Computed values

At the r2SCAN+rVV10 level, the reaction Si-O + HBr → Si-Br + H-O of one molecule with one Si-O bond in vitreous Si$_{4}$O$_{5}$N$_{2}$ (at one 1.61 Å bond picked as typical, with the attacked Si bonded to 3 O and 1 N, and the leaving O to 2 Si at an angle of 149° to the bond, at the transition state) (remark: a learned potential made the glass; the attacked bond doesn't fully break) shows an atoms-in-molecules (AIM) charge on the Si undergoing attack of 3.16 e, a partial charge (Bader) on the leaving O of -1.54 e, a Bader charge of the bromine from the molecule of -0.70 e and a Bader charge on the transferred H atom of 0.70 e. At the HSE06 level, Sr on Hf's site in HfO2 (P42/nmc) (with the pure elements as reservoirs) (remark: a hybrid suits this metal reservoir poorly; not checked against measurements) shows an E$_{form}$ (E$_{F}$ at midgap) of 3.61 eV, a favoured charge state with the Fermi energy at the middle of the band gap of -2 e and a formation energy (charge -2, Fermi level at VBM) of 9.95 eV. According to harmonic transition-state theory on rev-vdW-DF2, the reaction Si3H8* → SiH3SiH2SiH2* + H* on Si-terminated tetragonal MoSi2(112) precovered with 5.6 I per nm² (1.24 nm² cell) (remark: this method missed its lab check on clean surfaces' barriers; the surface itself rearranges; the layer rearranges into a higher form than its reference, and a lower one may exist; the barrier may be far too high, as the path may not begin at the reactant's lowest pose; the search may have missed a lower arrangement of the layer) has a log10 of the reverse reaction rate per site in s⁻¹ at unit coverages and 300 °C of 3.5. At the r2SCAN+rVV10 level, the band of the bend of OH bonded to Al and In (the higher in wavenumber of 2 such; one mode per cell) at the reacting site after the step O-H* + AlMe3 → O-AlMe2* + CH4 on amorphous InGaZnO$_{4}$ surface model (OH coverage = 6.9 nm⁻²) (1.2 nm² cell) (remark: one small patch, and a learned potential made the glass; the product may have lower forms) shows a weight of the assigned motion in the band of 69 %. At the DD-r2SCAN level, $\mathrm{S_{O}}$ in beta-Ga$_{2}$O$_{3}$ (C2/m, monoclinic) (on the O site with 3 Ga neighbours at a mean 1.91 Å, net spin 0 μB at charge +2 and 1 μB at charge +1) (remark: a lower electronic state was found; one charge is never the lowest (negative U); one vibration describes it poorly; from an extrapolated curve; such barriers missed their lab check, and real ones can be far lower) shows a classical electron capture barrier at charge +2 from the configuration coordinate diagram of 0.00 eV and a Marcus-theory energy barrier to electron capture, initial charge +2 of 0.00 eV. According to PBEsol ΔSCF on r2SCAN+rVV10 geometries, a Cl atom (in Cl3Ta; bonded to Ta) of reacted TaCl5 (split into Cl3Ta (on Ni and Si) and 2 × Cl (on Si)) on NiSi(010) (clean surface, Pnma indexing, b = shortest axis) (coverage 0.89 per nm²) (remark: not checked against measurements; the thin slab distorts; the surface is metastable, as it has a lower form; other products may be lower) has a ΔE$_{B}$(Cl 2p3/2) + Φ(adsorbate-free surface), relative to the average over 5 Cl bonded to Ta in gaseous TaCl$_{5}$ of -2.42 eV. According to r2SCAN on PBEsol geometries, Pt solute substituting for Nb at the screw dislocation with Burgers vector 1/2⟨111⟩ in Nb (Im$\bar{3}$m, cubic) (Burgers vector 1/2⟨111⟩, line along ⟨111⟩, one defect per 8.5 Å of line) (remark: this method missed its lab check in other metals; only the best place tried, as it's hardly bound or is repelled) has a defect–dislocation binding energy, positive for attraction of -0.08 eV. According to RPBE//r2SCAN+rVV10, the reaction In(CH3)2* → InCH3* + CH3* (decomposition of an adsorbed fragment; the group's CH3 moves to a surface Ga atom that is three or more bonds from its site, and its In atom bonds to a surface As atom that is two bonds from its site) at two bonded surface atoms (Ga-CH3 and As-In(CH3)2) on otherwise uncovered (110) surface of GaAs (1.35 nm² cell) (remark: not checked against measurements; the surface rearranged as it relaxed) has an E$_{rxn}$ to the product, at the best site located of -0.20 eV. According to rev-vdW-DF2//r2SCAN+rVV10, the reaction C2H5* + H* → C2H6(g) (recombinative desorption) at two top atoms that face each other across a trough (Ga-C2H5 and N-H) on otherwise clean GaN(10-10) (1.32 nm² cell) (remark: r2SCAN+rVV10 missed its lab check on barriers) has an activation barrier from the start of the path of 1.40 eV and a backward barrier from the adsorbed products of 0.71 eV. According to r2SCAN on HSE06 geometries, Hf on Ge's site next to P on Ge's site in alpha-quartz GeO2 (P3121) (charge 0, spin 1/2, about C1 symmetry, nucleus: P with 4 O at 1.53 to 1.56 Å, part of the defect, 3.55 Å from the atom with the most spin) (remark: this charge is never the stable one) has a Voronoi atomic spin population ρ of 0.002 electrons. According to r²SCAN, a Ga atom (bonded to 6 O; to 5 O without the defect; 2.37 Å from the defect) at interstitial H (charge -1; as a hydroxyl; nearest metals Zn at 2.3 Å, Ga at 2.4 Å, Zn at 2.9 Å, Ga at 2.9 Å and Ga at 3.1 Å) in amorphous ternary oxide containing gallium and zinc in a mole ratio of 2 to 1 (remark: not checked against measurements; a learned potential made the glass; metals trap two of the electrons; includes a lasting rearrangement of the glass; without the cell's charged background, about 0.2 eV higher per unit of positive charge; with the core hole its sign may differ) has a ΔE$_{B}$(Ga 1s, initial state) with respect to the pristine-film Ga average of -0.77 eV and an initial-state Ga 1s core-level shift (CLS) from the same atom's binding energy in the pristine structure of -0.57 eV. According to RPBE + harmonic transition-state theory on rescaled r2SCAN geometries and vibrations, I migration by the interstitial mechanism in Ni3Al (Pm-3m) (at rest I takes a site of Al and pushes that atom out, under 1 bar of I2, as if the solution stayed dilute and no compound formed) (remark: not checked against measurements; run without spin, though r2SCAN would give the crystal moments; the lowest interstitial has a host atom off its site, which may take a high barrier to reach; in the undisturbed crystal it would dissolve less, bind to vacancies much more strongly and perhaps move faster; the small cell strains the interstitial, raising its energy; the small cell strains the saddle, raising its energy; one saddle of the network is mostly a move of host atoms, with an assumed prefactor; reaching this path from the most stable site may cost more) has a log₁₀ of the permeability Φ (atoms m⁻¹ s⁻¹) at 100 °C of -80.9, a log₁₀ of the permeability Φ (atoms m⁻¹ s⁻¹) at 400 °C of -37.1 and a log₁₀ of the permeability Φ (atoms m⁻¹ s⁻¹) at 800 °C of -16.9. According to r2SCAN-D4/SMD//B3LYP-D4 with no outer waters, the reaction [Fe(C$_{2}$H$_{8}$N$_{2}$)(H$_{2}$O)$_{4}$]²⁺ + C$_{2}$H$_{8}$N$_{2}$ ⇌ [Fe(C$_{2}$H$_{8}$N$_{2}$)$_{2}$(H$_{2}$O)$_{2}$]²⁺ + 2 H$_{2}$O in aqueous solution (ligand, in any protonation state: ethylenediamine) (remark: the same calculation in ωB97M-V/SMD missed its lab check; the method's mean absolute error on like measurements is 10.1 log units) has a log10 K$_{assoc}$ at T = 25 °C of 8.4. At the PBE0-D3(BJ)//ωB97X-D3(BJ) level, the ligand redistribution Ta(CH$_{3}$O)$_{5}$(g) + Al(CH$_{3}$)$_{3}$(g) → Ta(CH$_{3}$O)$_{4}$(CH$_{3}$)(g) + Al(CH$_{3}$O)(CH$_{3}$)$_{2}$(g) (remark: not checked against measurements) shows an enthalpy of reaction at 298 K of 0.3 kJ mol⁻¹. At the PBEsol on HSE06 geometries level, $\mathrm{Ag_{i}}$ in 4H-CSi (4H polytype, charge 0, spin 1/2, about Cs symmetry) (remark: this charge is never the stable one) shows a total net spin on silver atoms of 0.02 electrons, a total net spin on carbon atoms of 0.42 electrons and a total net spin on silicon atoms of 0.56 electrons. At the optB88-vdW//rev-vdW-DF2 level, AlH(CH$_{3}$) on dmap-covered Al-terminated θ-CuAl$_{2}$(001) (2.2 dmap per nm²) (1.83 nm² cell, dmap: 1-dimethylamino-2-propoxide) (remark: the same calculation in rev-vdW-DF2 missed its lab check on clean surfaces; the surface itself rearranges) shows an E$_{form}$ (ref. Al(s), CH$_{4}$(g)) of -0.23 eV. At the r²SCAN level, interstitial Zn diffusion in NNb$_{2}$ (P$\bar{3}$1m, trigonal) (remark: not checked against measurements) shows a migration energy in the (001) plane of 1.51 eV, an E$_{m}$ (3D) of 3.04 eV, a formation energy of the highest transition state for Zn migration, referenced to bulk Zn of 6.07 eV, a relative energy of the true interstitial configuration, referenced to the most stable configuration with the atom on a host site of 0.26 eV and an interstitial migration energy E$_{m}$ along a path that never takes a substitutional site of 1.25 eV. According to HSE06-D3(BJ)//r2SCAN+rVV10, the reaction Y(TMEDA)* + 3 F* → Y vacancy + YF3(TMEDA)(g) (TMEDA = tetramethylethylenediamine) at a top Y atom (originally bonded to 3 O and 3 F) on fluorinated (111) surface of cubic bixbyite Y$_{2}$O$_{3}$, 3.1 F atoms/nm² (1.94 nm² cell) (remark: not checked against measurements) has a desorption energy (E$_{des}$) of the etch product of 7.47 eV. According to LAK on r2SCAN geometries, a Ga atom (bonded to 4 O; 3.56 Å from the defect) at an O vacancy holding one H (charge +1; as H on metal; the missing O was bonded to 1 In, 1 Ga and 1 Zn; nearest metals Ga at 1.9 Å, Zn at 2.2 Å, Zn at 2.7 Å, In at 3.0 Å and Ga at 3.7 Å) in amorphous In-Ga-Zn-O (In:Ga:Zn = 2:1:2) (remark: such values missed their lab check; a learned potential made the glass) has a ⁷¹Ga quadrupolar coupling constant C_Q of 16.0 MHz. According to HSE06, Hf on Zr's site next to Ti on Zr's site in monoclinic ZrO2 (P21/c) (charge -2, spin 1, about C1 symmetry, nucleus: Zr with 7 O at 1.98 to 2.32 Å, 3.93 Å from the atom with the most spin) has a Voronoi atomic spin population ρ of 0.018 electrons, an atomic s spin population ρ$_{s}$ (PAW sphere) of 0.002 electrons and a N$_{d}$↑ − N$_{d}$↓ in the atom's PAW sphere of 0.014 electrons. According to rev-vdW-DF2, an ordered monolayer of the amine C12H27N (R-NH2 → RNH2*, R = dodecyl) on bare wurtzite ZnO(10-10) (2.98 molecules per nm², 1 per cell) has a number of gauche defects in the chains of 0 per cell, a mean molecule–substrate bond count of 1 per molecule and an adsorbate nitrogen to surface zinc bond length of 2.06 angstrom. At the LAK on r2SCAN geometries level, InGaZnO4 (R3m) with Mn on 11.1% of the In sites (1.4×10²¹ cm⁻³) (crystal with Ga and Zn in separate layers, periodic array of neutral dopants, at the undoped r2SCAN lattice, no spin-orbit coupling) (remark: not checked against measurements) shows a Mn d-band center (minority spin, in the conduction band) relative to the valence band maximum of 4.34 eV, a lowest energy of the minority-spin Mn d-like level lying in the conduction band, measured from the valence-band maximum of 3.72 eV, a minority-spin Mn d CB-resonance top, E − E$_{VBM}$ of 5.60 eV, a filling fraction of the minority-spin Mn d level resonant with the conduction band of 0.0 % and a fraction of the minority-spin Mn d conduction-band state localized on Mn of 71 %. According to G0W0@ωB97X-D3(BJ)//ωB97X-D3(BJ), gaseous MoF2(OH) (name: difluoro(hydroxo)molybdenum) (remark: not checked against measurements) has a negative of the energy of occupied level 1 relative to vacuum, counted from the highest, degenerate levels grouped of 9.3 eV, a negative of the energy of occupied level 2 relative to vacuum, counted from the highest, degenerate levels grouped of 9.4 eV, a negative of the energy of occupied level 3 relative to vacuum, counted from the highest, degenerate levels grouped of 9.7 eV, a negative of the energy of occupied level 4 relative to vacuum, counted from the highest, degenerate levels grouped of 12.9 eV, a negative of the energy of occupied level 5 relative to vacuum, counted from the highest, degenerate levels grouped of 13.2 eV and a negative of the energy of occupied level 6 relative to vacuum, counted from the highest, degenerate levels grouped of 13.7 eV. According to G0W0@ωB97X-D3(BJ)//ωB97X-D3(BJ), gaseous GeOF2 (name: difluorooxogermanium) (remark: not checked against measurements) has a negative of the energy of occupied level 6 relative to vacuum, counted from the highest, degenerate levels grouped of 20.2 eV, a negative of the energy of occupied level 7 relative to vacuum, counted from the highest, degenerate levels grouped of 29.4 eV and a negative of the energy of occupied level 8 relative to vacuum, counted from the highest, degenerate levels grouped of 38.0 eV.